Simulation summary

LDA gives PbCaO2S (P4mm, #99) a density of electronic states g(E) within roughly 0.2 eV on either side of the Fermi level of 0.206 states/eV per atom. optB86b-vdW predicts that Pt2Co (Immm, #71) (lattice fixed to that of RhPt2) has a density of electronic states g(E) within roughly 0.2 eV on either side of the Fermi level of 1.065 states/eV per atom, a mean Fermi velocity ⟨vF⟩ of 3.474 10⁵ m/s, a spin polarisation near the Fermi level of -44.18 % and a maximum local spin moment of 1.981 μB. PBEsol gives Ti4WPd3 (P4/mmm) a density of electronic states g(E) within roughly 0.2 eV on either side of the Fermi level of 1.197 states/eV per atom, a G_VRH of 42.35 GPa, a Hill Young's modulus EH of 117.8 GPa, an elastic tensor component C11 of 215.7 GPa, an elastic tensor component C12 of 177.3 GPa and an elastic tensor component C13 of 150.4 GPa. LDA gives AgMnO2 (C2/m) (remark: not the ground state) a density of electronic states g(E) within roughly 0.2 eV on either side of the Fermi level of 0.245 states/eV per atom, a mean Fermi velocity ⟨vF⟩ of 2.014 10⁵ m/s, a spin polarisation near the Fermi level of -2.26 % and a maximum local spin moment of 3.524 μB. WC gives Al2YLa (P4/mmm, #123) a density of electronic states g(E) within roughly 0.2 eV on either side of the Fermi level of 0.417 states/eV per atom. PBEsol gives Ru6Nb2B (Fm-3m, #225) a density of electronic states g(E) within roughly 0.2 eV on either side of the Fermi level of 0.696 states/eV per atom, a G_VRH of 149.7 GPa, a Hill Young's modulus EH of 384.6 GPa, an elastic tensor component C11 of 457.9 GPa, an elastic tensor component C12 of 217.2 GPa and an elastic tensor component C44 of 173.3 GPa. revTPSS predicts that WC-type MoN (shear strain of +3.6% between the [11-20] and [0001] directions) has a density of electronic states g(E) within roughly 0.2 eV on either side of the Fermi level of 0.562 states/eV per atom, a mean Fermi velocity ⟨vF⟩ of 6.050 10⁵ m/s, an energy relative to the unstrained structure of 4.848 meV per atom and a τ_shear of 4.582 GPa. PBEsol gives ZrNbTa2Ge2 (P4mm) a density of electronic states g(E) within roughly 0.2 eV on either side of the Fermi level of 0.437 states/eV per atom, an elastic tensor component C11 of 215.6 GPa, an elastic tensor component C12 of 221.2 GPa, an elastic tensor component C13 of 92.22 GPa, an elastic tensor component C33 of 359.6 GPa and an elastic tensor component C44 of 64.78 GPa. LAK predicts that Al5Pt4Rh (P4/mmm, #123) has a density of electronic states g(E) within roughly 0.2 eV on either side of the Fermi level of 0.372 states/eV per atom. HSE06 predicts that SrLaPdIn (F-43m) has a density of electronic states g(E) within roughly 0.2 eV on either side of the Fermi level of 0.618 states/eV per atom and a mean Fermi velocity ⟨vF⟩ of 4.608 10⁵ m/s. PBEsol gives CuYAs (P-6m2, #187) a density of electronic states g(E) within roughly 0.2 eV on either side of the Fermi level of 0.484 states/eV per atom, a mean Fermi velocity ⟨vF⟩ of 4.612 10⁵ m/s, a ħω_p (directional average) of 4.056 eV, a basal-plane Drude plasma energy ħω_p of 4.142 eV, an unscreened plasma frequency along c of 3.877 eV and a ⟨ρλ⟩ (orientational average) of 14.65 10⁻¹⁶ Ω m². vdW-DF-C09 gives BaZnGa (P4/nmm) (remark: doubtful: the average over energy may be far from the value at the Fermi level itself, and can even change the other way) a density of electronic states g(E) within roughly 0.2 eV on either side of the Fermi level of 0.593 states/eV per atom. SCAN+rVV10 gives W3Mo (P4/nmm) (remark: doubtful) a density of electronic states g(E) within roughly 0.2 eV on either side of the Fermi level of 0.429 states/eV per atom. PBEsol gives Cu2Au2ZrScMg2 (P-4m2, #115) a density of electronic states g(E) within roughly 0.2 eV on either side of the Fermi level of 0.584 states/eV per atom, a G_VRH of 37.15 GPa, a Hill Young's modulus EH of 100.0 GPa, an elastic tensor component C11 of 178.3 GPa, an elastic tensor component C12 of 50.49 GPa and an elastic tensor component C13 of 93.72 GPa. LDA predicts that orthorhombic CuSrO2 (biaxially strained by -3% in the (010) plane) (remark: doubtful: a missing or small moment may come from starting with too little spin, or none) has a density of electronic states g(E) within roughly 0.2 eV on either side of the Fermi level of 0.177 states/eV per atom. r2SCAN+D3(BJ)-ATM gives CdY2La (P4/mmm, #123) (lattice fixed to that of LaY2In) a density of electronic states g(E) within roughly 0.2 eV on either side of the Fermi level of 1.276 states/eV per atom and a mean Fermi velocity ⟨vF⟩ of 2.699 10⁵ m/s.